Calculated properties

Formula  System  Theory  Remark  Silicon partial atomic charge (IAO scheme, ground state) [e]
SiO2 on (001)-oriented Si  Si atom (bonded to 1 O at 1.61 Å, 1 H at 1.70 Å and 2 Si at 2.29 Å; bonded to the added H; 1.0 Å into the Si from the interface) at a regular Si-Si bond with added H (charge +1; 0.1 Å into the Si from the interface) in a stack  HSE06 hybrid DFT  one small model of the interface; the passivant doesn't stay bonded at the defect; the named bond stays whole, and another breaks  0.77
SiO2 film on Si3N4  Si atom (bonded to 3 O at 1.63 to 1.65 Å and 1 Si at 2.43 Å; 1.4 Å from the defect's centre; 4.5 Å into the amorphous SiO2 from the interface) at an O vacancy (charge 0; 5.2 Å into the amorphous SiO2 from the interface) in a stack  HSE06 hybrid DFT  one small model of the interface  1.40